First-principles data

ZnCs2GeO4 (Pc), NSP calculation by r2SCAN+U → ΔE_f -1.90 eV/atom
Ba2Sb (I-42d) by r2SCAN+rVV10 → mass per unit volume 4.67 g/cc, energy above the lowest-energy combination of other phases 50 meV per atom, cohesive energy E_c 3.49 eV/atom, N(E_F) 0.22 per eV per atom [measured: Ba2Sb (La2Sb type, I4/mmm): density 5.23 g/cm³ (X-ray diffraction)]